Within r2SCAN, Hf₂Se₃ (C2/m, no. 12) is found to have an average partial charge on hafnium by Bader partitioning of 1.85 e and an average partial charge on selenium by Bader partitioning of -1.24 e.